First-principles data

NiPt6Ga2 (C2/m, monoclinic) was studied in r2SCAN meta-GGA, where its cell volume per atom equals 15 Å^3/atom.

Na2MgHfTe4 (P2/m, monoclinic) was studied in r2SCAN meta-GGA, where its cell volume per atom equals 29 Å^3/atom.

TiNi3-type ThPd3 (P63/mmc) was studied in r2SCAN meta-GGA, where its cell volume per atom equals 19 Å^3/atom.

Li2Mg2Hg3Al2S9 (Cm, monoclinic) was studied in r²SCAN+rVV10, where its cell volume per atom equals 22 Å^3/atom.

Within r2SCAN meta-GGA, YZn2 (P6/mmm, hexagonal) is found to have a cell volume per atom of 20 Å^3/atom.

Re2PtC (R-3m, rhombohedral) was studied in r2SCAN meta-GGA, where its cell volume per atom equals 13 Å^3/atom.

Mn7Ge4 (P63/mmc, hexagonal) was studied in r2SCAN meta-GGA, where its cell volume per atom equals 15 Å^3/atom.

Tl2WO6 (P321, trigonal) was studied in r²SCAN+rVV10, where its cell volume per atom equals 13 Å^3/atom.